First-principles data

formula & symmetry & case & theory & orientationally averaged effective hole mass (harmonic average) [m0] & total energy per atom referenced to zero strain [meV per atom] & applied uniaxial stress (σ > 0 for tension) [GPa] \\
\hline
Ga3AlP4 & Pmm2 & -2% uniaxial strain along [001] & PBE+D3(BJ) & 0.254 & 2.288 & -1.716 \\
orthorhombic Ag$_{2}$Cu$_{2}$OS & No. 35 & -3% [100] uniaxial strain & DFT (PBE) & 0.360 & 1.179 & -0.630 \\